rSCAN predicts that the (010) surface of SnSi3 (Fmm2) (9.6 Å film, hydrogen-capped) has a calculated energy band gap of 0.94 eV.